Simulation summary

formula  space group  theory  result  measured
NbSe2  P6_3/mmc  PBE+D3(BJ)  lattice constant a 3.424 Å; lattice parameter c 12.17 Å; density ρ 6.742 g/cm^3; average nearest-neighbor distance 2.593 Å; shortest Se–X distance (X in the first shell) 2.593 Å; maximum first-shell bond length around selenium 2.593 Å  a = 3.45 Å (2H), density = 6.3 g/cm³ (hexagonal, 298 K)
Mg3Sb2P4  P-43m  GGA-PBEsol  D(E) averaged from about 0.2 eV below to about 0.2 eV above EF 0.232 states/eV per atom  -